Relaxed structures from a DFT study of interstitial O at the Si core of the basal 30° Shockley partial in SiC (P63mc)

They can include metastable forms and reference structures, such as a clean host or a free molecule. Learned potentials proposed many of the starting structures, and made any amorphous part.

The defect in the perfect supercell (C448OSi448, charge -1), relaxed in r2SCAN:
897
Lattice="18.6574 -20.1532 -1.5388 18.6574 20.1532 1.5388 0 0 12.3107" pbc="T T T"
Si 17.759 -17.645 -0.004
C 17.763 -15.746 -0.003
Si 15.987 -15.114 0.001
Si 21.318 -15.127 -0.003
C 15.991 -13.226 0.001
C 21.321 -13.235 -0.001
Si 14.215 -12.594 0
Si 19.545 -12.601 0
Si 24.876 -12.599 0
C 14.218 -10.7 0.001
C 19.547 -10.706 0.001
C 24.877 -10.704 0.001
Si 10.666 -10.077 0.001
Si 15.995 -10.078 0.001
Si 21.324 -10.082 0.001
Si 26.653 -10.079 0.001
C 10.67 -8.189 0
C 15.996 -8.19 0
C 21.323 -8.192 0
C 26.651 -8.19 0
Si 7.123 -7.563 0
Si 12.446 -7.558 0
Si 17.772 -7.56 0
Si 23.099 -7.561 0
Si 28.427 -7.557 0
C 7.133 -5.669 -0.002
C 12.449 -5.664 -0.001
C 17.772 -5.665 -0.002
C 23.097 -5.665 -0.002
C 28.423 -5.662 -0.002
Si 5.361 -5.049 -0.001
Si 10.674 -5.04 -0.001
Si 15.997 -5.039 -0.001
Si 21.321 -5.041 -0.001
Si 26.646 -5.039 -0.001
Si 31.966 -5.033 -0.001
C 5.381 -3.16 0
C 10.677 -3.151 0
C 15.997 -3.15 0
C 21.32 -3.152 0
C 26.641 -3.15 0
C 31.944 -3.14 0
Si 3.616 -2.531 0
Si 8.903 -2.521 0
Si 14.222 -2.519 0
Si 19.545 -2.52 0
Si 24.867 -2.52 0
Si 30.172 -2.514 0
Si 35.114 -2.342 0
C 3.57 -0.636 0.001
C 8.895 -0.626 0.001
C 14.22 -0.624 0.001
C 19.544 -0.625 0.001
C 24.867 -0.625 0.001
C 30.179 -0.62 0.001
C 35.344 -0.48 0.002
Si 5.343 -0.006 0.001
Si 10.669 0 0.001
Si 15.995 0.001 0.001
Si 21.319 0 0.001
Si 26.642 0.001 0.001
Si 31.951 0.01 0.001
C 18.654 -18.276 1.534
Si 20.431 -17.644 1.536
C 15.092 -15.723 1.545
C 20.431 -15.748 1.537
Si 18.654 -15.122 1.536
C 13.324 -13.221 1.539
C 18.656 -13.232 1.538
C 23.988 -13.231 1.538
Si 16.881 -12.597 1.539
Si 22.21 -12.602 1.538
C 11.553 -10.699 1.54
C 16.883 -10.702 1.54
C 22.212 -10.706 1.54
Si 13.331 -10.077 1.54
Si 18.66 -10.08 1.54
Si 23.988 -10.081 1.54
C 8.007 -8.192 1.54
C 13.333 -8.189 1.539
C 18.66 -8.191 1.539
C 23.987 -8.192 1.539
C 29.316 -8.188 1.539
Si 9.783 -7.559 1.539
Si 15.109 -7.558 1.539
Si 20.436 -7.561 1.539
Si 25.763 -7.56 1.539
C 9.789 -5.665 1.538
C 15.11 -5.664 1.537
C 20.434 -5.666 1.537
C 25.76 -5.664 1.537
C 31.086 -5.66 1.539
Si 8.016 -5.042 1.539
Si 13.335 -5.039 1.538
Si 18.659 -5.04 1.537
Si 23.983 -5.041 1.538
Si 29.308 -5.037 1.539
C 8.023 -3.154 1.541
C 13.336 -3.15 1.539
C 18.658 -3.151 1.538
C 23.981 -3.152 1.539
C 29.298 -3.148 1.543
Si 6.252 -2.523 1.544
Si 11.562 -2.519 1.539
Si 16.884 -2.519 1.539
Si 22.206 -2.52 1.539
Si 27.524 -2.518 1.541
C 0.903 -0.666 1.538
C 6.233 -0.628 1.541
C 11.558 -0.624 1.54
C 16.882 -0.624 1.54
C 22.206 -0.625 1.54
C 27.526 -0.623 1.542
Si 2.671 -0.011 1.536
Si 8.007 -0.002 1.54
Si 13.333 0.001 1.54
Si 18.657 0 1.54
Si 23.981 0 1.54
Si 29.299 0.004 1.543
C 2.665 1.877 1.538
C 8.001 1.887 1.539
C 13.33 1.89 1.539
C 18.657 1.889 1.539
C 23.983 1.888 1.539
C 29.307 1.892 1.54
Si 4.441 2.512 1.537
Si 9.777 2.519 1.539
Si 15.105 2.521 1.539
Si 20.432 2.52 1.538
Si 25.759 2.52 1.539
Si 31.083 2.526 1.542
C 4.44 4.407 1.537
C 9.774 4.414 1.537
C 15.104 4.416 1.537
C 20.432 4.415 1.537
C 25.761 4.414 1.537
C 31.089 4.42 1.539
Si 7.996 5.036 1.537
Si 13.327 5.04 1.538
Si 18.657 5.039 1.537
Si 23.985 5.037 1.537
Si 29.313 5.041 1.538
C 7.996 6.925 1.539
C 13.327 6.929 1.539
C 18.658 6.928 1.538
C 23.989 6.925 1.538
C 29.317 6.928 1.539
Si 11.55 7.559 1.539
Si 16.882 7.561 1.539
Si 22.213 7.555 1.539
Si 27.542 7.558 1.539
C 22.218 9.448 1.54
C 11.551 9.453 1.54
C 16.885 9.456 1.54
C 27.547 9.451 1.54
Si 13.327 10.078 1.54
Si 18.663 10.079 1.54
Si 23.996 10.07 1.54
C 13.324 11.968 1.539
C 18.669 11.971 1.539
C 24.003 11.955 1.539
Si 15.1 12.598 1.538
Si 20.465 12.574 1.538
C 15.088 14.494 1.537
C 20.497 14.455 1.537
Si 18.719 15.04 1.537
C 19.099 16.852 1.539
O 18.044 17.78 1.536
Si 18.589 20.053 1.54
Si 32.788 -2.509 1.572
C 32.817 -0.612 1.557
Si 34.574 0.068 1.566
C 34.618 1.934 1.559
Si 17.765 -17.64 3.075
C 17.764 -15.744 3.075
Si 15.989 -15.111 3.079
Si 21.32 -15.122 3.076
C 15.993 -13.224 3.079
C 21.322 -13.233 3.077
Si 14.216 -12.593 3.078
Si 19.546 -12.601 3.077
Si 24.876 -12.599 3.078
C 14.219 -10.7 3.079
C 19.547 -10.705 3.079
C 24.877 -10.704 3.079
Si 10.666 -10.077 3.079
Si 15.996 -10.078 3.079
Si 21.324 -10.082 3.079
Si 26.653 -10.079 3.079
C 10.67 -8.189 3.079
C 15.996 -8.189 3.078
C 21.323 -8.193 3.078
C 26.651 -8.19 3.078
Si 7.121 -7.562 3.079
Si 12.446 -7.558 3.078
Si 17.773 -7.559 3.078
Si 23.099 -7.561 3.077
Si 28.427 -7.558 3.078
C 7.13 -5.668 3.08
C 12.449 -5.663 3.077
C 17.772 -5.664 3.076
C 23.096 -5.666 3.076
C 28.422 -5.663 3.077
Si 5.358 -5.044 3.082
Si 10.674 -5.04 3.077
Si 15.997 -5.039 3.076
Si 21.321 -5.041 3.076
Si 26.645 -5.04 3.077
Si 31.972 -5.039 3.081
C 5.385 -3.156 3.095
C 10.678 -3.151 3.079
C 15.998 -3.151 3.077
C 21.319 -3.152 3.077
C 26.641 -3.151 3.08
C 31.94 -3.151 3.101
Si 3.623 -2.525 3.105
Si 8.904 -2.52 3.08
Si 14.223 -2.519 3.078
Si 19.545 -2.52 3.078
Si 24.866 -2.52 3.079
Si 30.173 -2.516 3.09
C 3.569 -0.63 3.082
C 8.895 -0.625 3.08
C 14.22 -0.624 3.079
C 19.544 -0.625 3.079
C 24.867 -0.625 3.08
C 30.18 -0.621 3.087
C 35.522 -0.61 3.062
Si 5.342 -0.002 3.08
Si 10.67 0 3.079
Si 15.995 0.001 3.079
Si 21.319 0 3.079
Si 26.641 0.001 3.08
Si 31.951 0.011 3.093
C 5.334 1.886 3.077
C 10.666 1.889 3.078
C 15.994 1.89 3.078
C 21.319 1.888 3.078
C 26.645 1.889 3.079
C 31.967 1.899 3.085
Si 7.111 2.518 3.077
Si 12.441 2.521 3.078
Si 17.769 2.521 3.078
Si 23.095 2.519 3.077
Si 28.421 2.522 3.079
Si 33.742 2.544 3.092
C 7.108 4.412 3.076
C 12.439 4.415 3.076
C 17.768 4.416 3.076
C 23.096 4.414 3.076
C 28.425 4.416 3.077
Si 5.329 5.033 3.076
Si 10.662 5.038 3.076
Si 15.992 5.04 3.076
Si 21.321 5.038 3.076
Si 26.649 5.038 3.076
Si 31.975 5.046 3.079
C 10.662 6.927 3.078
C 15.993 6.93 3.077
C 21.323 6.926 3.078
C 26.653 6.926 3.078
Si 8.884 7.556 3.078
Si 14.216 7.56 3.078
Si 19.547 7.559 3.078
Si 24.878 7.555 3.078
Si 30.206 7.561 3.078
C 24.883 9.449 3.08
C 8.885 9.451 3.079
C 14.217 9.455 3.079
C 19.551 9.453 3.079
Si 10.661 10.077 3.079
Si 15.994 10.079 3.079
Si 21.331 10.069 3.081
Si 26.659 10.074 3.079
C 15.992 11.969 3.077
C 21.34 11.954 3.083
Si 12.435 12.598 3.078
Si 17.769 12.598 3.078
Si 23.12 12.584 3.079
C 17.766 14.5 3.07
C 23.138 14.474 3.08
Si 15.976 15.123 3.067
Si 21.372 15.096 3.085
C 15.893 17.012 3.099
C 21.459 16.978 3.119
Si 19.717 17.593 3.132
C 18.654 -18.269 4.616
Si 20.433 -17.64 4.616
C 15.098 -15.736 4.615
C 20.432 -15.745 4.615
Si 18.654 -15.121 4.615
C 13.326 -13.224 4.616
C 18.657 -13.231 4.616
C 23.987 -13.231 4.616
Si 16.882 -12.594 4.617
Si 22.21 -12.601 4.617
C 11.554 -10.701 4.618
C 16.884 -10.701 4.618
C 22.212 -10.706 4.618
Si 13.331 -10.076 4.618
Si 18.66 -10.079 4.618
Si 23.988 -10.081 4.618
C 8.007 -8.191 4.618
C 13.333 -8.189 4.617
C 18.66 -8.191 4.617
C 23.987 -8.192 4.617
C 29.317 -8.189 4.617
Si 9.783 -7.558 4.617
Si 15.109 -7.558 4.616
Si 20.436 -7.561 4.616
Si 25.762 -7.56 4.617
C 9.788 -5.664 4.617
C 15.111 -5.664 4.615
C 20.434 -5.665 4.615
C 25.758 -5.665 4.615
C 31.088 -5.663 4.618
Si 8.014 -5.04 4.618
Si 13.336 -5.039 4.615
Si 18.659 -5.04 4.615
Si 23.983 -5.041 4.615
Si 29.309 -5.04 4.617
C 8.024 -3.152 4.623
C 13.338 -3.15 4.616
C 18.658 -3.151 4.616
C 23.979 -3.152 4.616
C 29.297 -3.151 4.624
Si 6.253 -2.52 4.626
Si 11.565 -2.518 4.617
Si 16.884 -2.519 4.617
Si 22.205 -2.52 4.617
Si 27.524 -2.519 4.621
Si 32.865 -2.514 4.618
C 0.888 -0.629 4.615
C 6.233 -0.626 4.62
C 11.559 -0.624 4.618
C 16.882 -0.624 4.618
C 22.205 -0.625 4.618
C 27.526 -0.624 4.621
C 32.861 -0.62 4.618
Si 2.67 -0.006 4.616
Si 8.007 0 4.619
Si 13.333 0.001 4.618
Si 18.657 0 4.618
Si 23.98 0 4.618
Si 29.299 0.003 4.623
Si 34.642 0.003 4.616
C 2.665 1.882 4.616
C 8.001 1.888 4.617
C 13.33 1.89 4.617
C 18.657 1.889 4.617
C 23.982 1.888 4.617
C 29.306 1.892 4.619
C 34.641 1.892 4.617
Si 4.442 2.514 4.616
Si 9.777 2.52 4.616
Si 15.106 2.521 4.616
Si 20.432 2.52 4.616
Si 25.757 2.52 4.616
Si 31.082 2.526 4.62
C 4.441 4.409 4.615
C 9.774 4.414 4.615
C 15.104 4.416 4.615
C 20.432 4.415 4.615
C 25.76 4.414 4.615
C 31.087 4.42 4.617
Si 7.996 5.036 4.615
Si 13.327 5.04 4.615
Si 18.656 5.04 4.615
Si 23.985 5.037 4.615
Si 29.312 5.041 4.616
C 7.996 6.925 4.616
C 13.328 6.929 4.616
C 18.658 6.929 4.616
C 23.988 6.925 4.617
C 29.317 6.929 4.617
Si 11.55 7.559 4.617
Si 16.881 7.561 4.617
Si 22.213 7.556 4.617
Si 27.542 7.558 4.617
C 22.218 9.448 4.62
C 11.551 9.454 4.618
C 16.884 9.456 4.618
C 27.547 9.452 4.618
Si 13.328 10.078 4.618
Si 18.662 10.078 4.617
Si 23.996 10.072 4.62
C 13.326 11.968 4.617
C 18.662 11.968 4.615
C 24.002 11.958 4.62
Si 15.103 12.6 4.616
Si 20.443 12.593 4.615
C 15.099 14.496 4.613
C 20.446 14.488 4.611
Si 18.664 15.115 4.609
C 18.668 17.001 4.593
Si 16.875 17.651 4.59
Si 18.658 20.138 4.605
Si 15.994 15.121 6.15
C 15.994 17.011 6.145
Si 17.765 -17.64 6.158
C 17.764 -15.744 6.155
Si 15.989 -15.111 6.151
Si 21.32 -15.122 6.155
C 15.993 -13.224 6.154
C 21.322 -13.233 6.156
Si 14.216 -12.593 6.155
Si 19.546 -12.601 6.156
Si 24.876 -12.599 6.156
C 14.219 -10.7 6.157
C 19.547 -10.705 6.157
C 24.877 -10.705 6.157
Si 10.667 -10.077 6.156
Si 15.996 -10.078 6.157
Si 21.324 -10.082 6.157
Si 26.653 -10.08 6.157
C 10.671 -8.189 6.155
C 15.997 -8.189 6.156
C 21.323 -8.193 6.156
C 26.651 -8.191 6.156
Si 7.118 -7.559 6.155
Si 12.447 -7.558 6.155
Si 17.773 -7.56 6.155
Si 23.099 -7.561 6.155
Si 28.427 -7.559 6.155
C 7.121 -5.664 6.154
C 12.45 -5.664 6.154
C 17.772 -5.665 6.154
C 23.096 -5.666 6.154
C 28.421 -5.665 6.154
Si 5.344 -5.04 6.154
Si 10.676 -5.039 6.154
Si 15.998 -5.04 6.154
Si 21.321 -5.041 6.154
Si 26.644 -5.041 6.154
Si 31.98 -5.037 6.154
C 5.349 -3.151 6.155
C 10.682 -3.151 6.155
C 15.998 -3.151 6.155
C 21.319 -3.152 6.155
C 26.637 -3.152 6.155
C 31.977 -3.148 6.155
Si 3.566 -2.522 6.155
Si 8.91 -2.519 6.155
Si 14.223 -2.519 6.155
Si 19.544 -2.52 6.155
Si 24.864 -2.52 6.155
Si 30.195 -2.518 6.155
C 3.56 -0.628 6.156
C 8.897 -0.624 6.157
C 14.221 -0.624 6.157
C 19.544 -0.625 6.157
C 24.865 -0.625 6.157
C 30.195 -0.622 6.157
C 35.533 -0.622 6.157
Si 5.339 -0.003 6.156
Si 10.671 0.001 6.156
Si 15.995 0.001 6.157
Si 21.319 0 6.156
Si 26.638 0.001 6.157
Si 31.973 0.004 6.157
C 5.333 1.885 6.155
C 10.666 1.89 6.155
C 15.994 1.89 6.155
C 21.319 1.888 6.155
C 26.643 1.89 6.155
C 31.974 1.893 6.155
Si 7.11 2.517 6.155
Si 12.442 2.521 6.155
Si 17.769 2.521 6.155
Si 23.095 2.519 6.155
Si 28.418 2.523 6.155
Si 33.754 2.522 6.155
C 7.107 4.412 6.154
C 12.439 4.416 6.154
C 17.768 4.416 6.154
C 23.096 4.414 6.154
C 28.423 4.417 6.154
Si 5.329 5.034 6.154
Si 10.662 5.039 6.154
Si 15.992 5.04 6.154
Si 21.32 5.038 6.154
Si 26.648 5.039 6.154
Si 31.979 5.042 6.154
C 10.662 6.927 6.155
C 15.993 6.929 6.155
C 21.323 6.926 6.155
C 26.653 6.927 6.155
Si 8.884 7.556 6.155
Si 14.216 7.56 6.155
Si 19.547 7.559 6.155
Si 24.877 7.556 6.156
Si 30.207 7.559 6.155
C 24.883 9.45 6.158
C 8.885 9.451 6.157
C 14.217 9.455 6.157
C 19.55 9.454 6.157
Si 10.661 10.076 6.157
Si 15.994 10.08 6.157
Si 21.328 10.076 6.157
Si 26.659 10.075 6.157
C 15.994 11.969 6.155
C 21.33 11.964 6.155
Si 12.436 12.596 6.157
Si 17.772 12.599 6.154
Si 23.109 12.593 6.155
C 17.773 14.494 6.151
C 23.112 14.488 6.154
Si 21.334 15.113 6.154
C 21.338 17 6.156
Si 19.553 17.632 6.151
C 18.654 -18.276 7.699
Si 20.431 -17.644 7.696
C 15.093 -15.723 7.685
C 20.431 -15.748 7.693
Si 18.654 -15.122 7.695
C 13.324 -13.221 7.693
C 18.656 -13.232 7.694
C 23.987 -13.231 7.694
Si 16.881 -12.597 7.694
Si 22.21 -12.602 7.695
C 11.554 -10.7 7.695
C 16.883 -10.702 7.696
C 22.212 -10.707 7.696
Si 13.331 -10.077 7.695
Si 18.66 -10.08 7.696
Si 23.988 -10.081 7.696
C 8.007 -8.191 7.692
C 13.333 -8.189 7.694
C 18.66 -8.191 7.694
C 23.987 -8.192 7.694
C 29.317 -8.189 7.694
Si 9.783 -7.559 7.693
Si 15.109 -7.558 7.694
Si 20.435 -7.561 7.694
Si 25.762 -7.56 7.694
C 9.788 -5.664 7.691
C 15.111 -5.664 7.693
C 20.434 -5.666 7.693
C 25.759 -5.665 7.692
C 31.088 -5.663 7.689
Si 8.014 -5.04 7.69
Si 13.336 -5.039 7.693
Si 18.659 -5.04 7.693
Si 23.983 -5.041 7.693
Si 29.309 -5.039 7.69
C 8.024 -3.152 7.688
C 13.338 -3.15 7.694
C 18.658 -3.151 7.694
C 23.979 -3.152 7.694
C 29.297 -3.151 7.686
Si 6.253 -2.521 7.685
Si 11.565 -2.518 7.694
Si 16.884 -2.519 7.694
Si 22.205 -2.52 7.694
Si 27.524 -2.519 7.69
Si 32.864 -2.515 7.692
C 0.888 -0.629 7.697
C 6.233 -0.626 7.693
C 11.559 -0.624 7.696
C 16.882 -0.624 7.696
C 22.205 -0.625 7.696
C 27.526 -0.624 7.692
C 32.861 -0.62 7.696
Si 2.67 -0.006 7.696
Si 8.007 0 7.694
Si 13.333 0.001 7.695
Si 18.657 0 7.696
Si 23.98 0 7.695
Si 29.299 0.003 7.69
Si 34.642 0.003 7.697
C 2.665 1.882 7.695
C 8.001 1.888 7.694
C 13.33 1.89 7.694
C 18.657 1.889 7.694
C 23.982 1.888 7.694
C 29.306 1.892 7.691
C 34.641 1.892 7.694
Si 4.442 2.514 7.695
Si 9.777 2.52 7.694
Si 15.106 2.521 7.694
Si 20.432 2.52 7.694
Si 25.757 2.52 7.694
Si 31.082 2.526 7.69
C 4.441 4.409 7.693
C 9.774 4.414 7.693
C 15.104 4.416 7.692
C 20.432 4.415 7.692
C 25.76 4.415 7.693
C 31.087 4.42 7.691
Si 7.996 5.036 7.693
Si 13.327 5.04 7.693
Si 18.656 5.04 7.693
Si 23.984 5.038 7.693
Si 29.312 5.041 7.692
C 7.996 6.925 7.694
C 13.328 6.929 7.694
C 18.658 6.929 7.694
C 23.988 6.926 7.694
C 29.317 6.929 7.694
Si 11.55 7.559 7.694
Si 16.881 7.561 7.694
Si 22.212 7.557 7.694
Si 27.542 7.558 7.694
C 11.552 9.453 7.696
C 16.883 9.456 7.695
C 22.216 9.452 7.695
C 27.547 9.451 7.695
Si 13.329 10.078 7.695
Si 18.661 10.079 7.695
Si 23.994 10.075 7.695
C 13.328 11.967 7.694
C 18.662 11.968 7.694
C 23.997 11.963 7.694
Si 15.105 12.601 7.694
Si 20.441 12.596 7.694
C 15.104 14.498 7.692
C 20.441 14.49 7.692
Si 18.662 15.114 7.693
C 18.661 17.002 7.694
Si 16.88 17.637 7.694
Si 18.657 20.149 7.695
Si 17.759 -17.645 9.237
C 17.764 -15.746 9.233
Si 15.987 -15.114 9.23
Si 21.318 -15.127 9.234
C 15.991 -13.226 9.232
C 21.321 -13.235 9.234
Si 14.215 -12.594 9.233
Si 19.545 -12.601 9.233
Si 24.876 -12.599 9.233
C 14.219 -10.7 9.234
C 19.547 -10.706 9.234
C 24.877 -10.704 9.234
Si 10.666 -10.077 9.234
Si 15.996 -10.078 9.234
Si 21.324 -10.082 9.234
Si 26.653 -10.079 9.234
C 10.67 -8.189 9.232
C 15.996 -8.19 9.233
C 21.323 -8.193 9.233
C 26.651 -8.19 9.233
Si 7.121 -7.562 9.231
Si 12.446 -7.558 9.233
Si 17.773 -7.56 9.233
Si 23.099 -7.561 9.233
Si 28.427 -7.558 9.232
C 7.13 -5.668 9.228
C 12.449 -5.663 9.231
C 17.772 -5.665 9.232
C 23.096 -5.666 9.231
C 28.422 -5.663 9.23
Si 5.358 -5.044 9.226
Si 10.674 -5.04 9.231
Si 15.997 -5.04 9.232
Si 21.321 -5.041 9.232
Si 26.645 -5.04 9.231
Si 31.972 -5.039 9.227
C 5.385 -3.156 9.215
C 10.678 -3.151 9.232
C 15.998 -3.151 9.233
C 21.319 -3.152 9.233
C 26.641 -3.151 9.231
C 31.94 -3.151 9.21
Si 3.623 -2.525 9.205
Si 8.904 -2.52 9.23
Si 14.223 -2.519 9.233
Si 19.545 -2.52 9.233
Si 24.866 -2.52 9.232
Si 30.173 -2.516 9.221
C 3.569 -0.63 9.231
C 8.895 -0.625 9.233
C 14.22 -0.624 9.235
C 19.544 -0.625 9.235
C 24.867 -0.625 9.234
C 30.18 -0.621 9.226
Si 5.342 -0.002 9.233
Si 10.67 0 9.234
Si 15.995 0.001 9.234
Si 21.319 0 9.234
Si 26.641 0.001 9.232
Si 31.95 0.011 9.22
C 5.334 1.886 9.233
C 10.666 1.889 9.233
C 15.994 1.89 9.233
C 21.319 1.888 9.233
C 26.645 1.889 9.232
C 31.967 1.899 9.226
Si 7.111 2.518 9.233
Si 12.441 2.521 9.233
Si 17.769 2.521 9.233
Si 23.095 2.519 9.233
Si 28.421 2.522 9.231
Si 33.743 2.543 9.219
C 7.108 4.412 9.232
C 12.439 4.415 9.231
C 17.768 4.416 9.231
C 23.096 4.414 9.231
C 28.424 4.416 9.231
Si 5.329 5.033 9.232
Si 10.662 5.038 9.232
Si 15.992 5.04 9.232
Si 21.32 5.038 9.231
Si 26.649 5.039 9.231
Si 31.976 5.046 9.229
C 10.662 6.927 9.233
C 15.993 6.929 9.233
C 21.323 6.926 9.232
C 26.653 6.926 9.232
Si 8.884 7.556 9.233
Si 14.216 7.56 9.233
Si 19.547 7.559 9.233
Si 24.878 7.556 9.232
Si 30.206 7.56 9.233
C 24.883 9.449 9.233
C 8.885 9.451 9.235
C 14.217 9.455 9.235
C 19.55 9.454 9.235
Si 10.661 10.076 9.234
Si 15.994 10.08 9.234
Si 21.328 10.076 9.234
Si 26.66 10.075 9.233
C 15.994 11.969 9.233
C 21.33 11.964 9.233
Si 12.436 12.596 9.232
Si 17.772 12.599 9.233
Si 23.109 12.593 9.232
C 17.773 14.494 9.234
C 23.112 14.488 9.232
Si 15.993 15.121 9.235
Si 21.334 15.113 9.232
C 15.994 17.011 9.243
C 21.338 17 9.232
Si 19.553 17.632 9.237
C 35.522 -0.61 9.251
Si 32.788 -2.509 10.738
Si 34.574 0.068 10.747
C 18.636 -18.313 10.772
Si 20.415 -17.661 10.772
C 20.426 -15.757 10.77
C 15.093 -15.726 10.77
Si 18.653 -15.123 10.771
C 13.324 -13.222 10.772
C 18.656 -13.232 10.772
C 23.988 -13.232 10.772
Si 16.881 -12.598 10.772
Si 22.21 -12.602 10.772
C 11.553 -10.7 10.773
C 16.883 -10.703 10.773
C 22.212 -10.707 10.773
Si 13.33 -10.077 10.773
Si 18.66 -10.08 10.773
Si 23.988 -10.081 10.773
C 8.007 -8.192 10.771
C 13.333 -8.189 10.772
C 18.66 -8.191 10.772
C 23.987 -8.192 10.772
C 29.317 -8.188 10.772
Si 9.783 -7.559 10.771
Si 15.109 -7.558 10.772
Si 20.435 -7.561 10.772
Si 25.763 -7.559 10.772
C 9.789 -5.665 10.77
C 15.11 -5.664 10.77
C 20.434 -5.666 10.77
C 25.76 -5.665 10.77
C 31.086 -5.659 10.768
Si 8.016 -5.042 10.769
Si 13.335 -5.039 10.771
Si 18.659 -5.04 10.771
Si 23.983 -5.041 10.77
Si 29.308 -5.037 10.769
C 8.023 -3.154 10.769
C 13.336 -3.15 10.772
C 18.658 -3.151 10.772
C 23.981 -3.152 10.771
C 29.298 -3.148 10.767
Si 6.252 -2.523 10.766
Si 11.562 -2.519 10.772
Si 16.884 -2.519 10.772
Si 22.206 -2.52 10.772
Si 27.524 -2.518 10.77
C 0.904 -0.665 10.775
C 6.233 -0.628 10.771
C 11.558 -0.624 10.773
C 16.882 -0.624 10.773
C 22.206 -0.625 10.773
C 27.526 -0.623 10.772
C 32.817 -0.612 10.756
Si 2.671 -0.011 10.776
Si 8.007 -0.002 10.772
Si 13.332 0.001 10.773
Si 18.657 0 10.773
Si 23.981 0 10.773
Si 29.299 0.004 10.77
C 2.665 1.877 10.773
C 8.001 1.887 10.772
C 13.33 1.89 10.772
C 18.657 1.889 10.772
C 23.983 1.888 10.772
C 29.307 1.892 10.771
C 34.618 1.934 10.752
Si 4.441 2.512 10.773
Si 9.777 2.519 10.772
Si 15.105 2.521 10.772
Si 20.432 2.52 10.772
Si 25.759 2.52 10.771
Si 31.083 2.526 10.769
C 4.44 4.407 10.771
C 9.774 4.414 10.77
C 15.104 4.416 10.77
C 20.432 4.415 10.77
C 25.761 4.414 10.77
C 31.089 4.42 10.769
Si 7.996 5.036 10.771
Si 13.327 5.04 10.771
Si 18.656 5.039 10.77
Si 23.985 5.037 10.77
Si 29.313 5.041 10.77
C 7.996 6.925 10.772
C 13.328 6.928 10.772
C 18.658 6.929 10.772
C 23.989 6.925 10.771
C 29.317 6.928 10.771
Si 11.55 7.559 10.772
Si 16.882 7.561 10.772
Si 22.213 7.555 10.771
Si 27.542 7.558 10.771
C 22.218 9.448 10.77
C 11.551 9.453 10.773
C 16.884 9.456 10.773
C 27.547 9.451 10.772
Si 13.328 10.078 10.773
Si 18.662 10.078 10.774
Si 23.996 10.072 10.771
C 13.326 11.968 10.772
C 18.663 11.968 10.773
C 24.002 11.958 10.768
Si 15.103 12.6 10.771
Si 20.443 12.593 10.773
C 15.098 14.496 10.771
C 20.446 14.488 10.774
Si 18.664 15.115 10.776
C 18.668 17.001 10.795
Si 16.875 17.651 10.798
Si 18.658 20.138 10.785
C 5.335 1.883 12.311
C 10.666 1.889 12.311
C 15.993 1.89 12.311
C 21.32 1.888 12.311
C 26.645 1.889 12.311
C 31.968 1.897 12.311
Si 7.11 2.516 12.311
Si 12.441 2.52 12.311
Si 17.769 2.521 12.31
Si 23.096 2.519 12.31
Si 28.422 2.522 12.31
Si 33.743 2.539 12.311
C 7.107 4.411 12.309
C 12.439 4.415 12.309
C 17.768 4.416 12.309
C 23.097 4.414 12.309
C 28.425 4.416 12.309
Si 5.329 5.032 12.309
Si 10.662 5.038 12.309
Si 15.992 5.04 12.309
Si 21.321 5.038 12.309
Si 26.649 5.038 12.309
Si 31.976 5.045 12.309
C 10.662 6.927 12.311
C 15.993 6.93 12.311
C 21.323 6.926 12.31
C 26.653 6.926 12.31
Si 8.884 7.556 12.311
Si 14.216 7.56 12.311
Si 19.547 7.559 12.311
Si 24.878 7.555 12.31
Si 30.206 7.56 12.311
C 24.883 9.448 12.311
C 8.885 9.451 12.312
C 14.217 9.455 12.312
C 19.551 9.453 12.312
Si 10.661 10.077 12.312
Si 15.994 10.079 12.312
Si 21.332 10.069 12.309
Si 26.659 10.074 12.311
C 15.992 11.969 12.311
C 21.34 11.953 12.305
Si 12.435 12.598 12.31
Si 17.769 12.598 12.31
Si 23.12 12.584 12.308
C 17.766 14.5 12.315
C 23.138 14.474 12.305
Si 15.976 15.123 12.318
Si 21.372 15.096 12.301
C 15.892 17.012 12.288
C 21.459 16.978 12.269
Si 19.717 17.593 12.256
